Simulation summary

At the DFT (PBEsol) level, a neutral Cu vacancy in Na3CuO2 [Ibam] (24-atom cell) shows a net μ_spin per cell of 1 μ_B and a largest single-site spin moment (m_max) of 0.149 μ_B.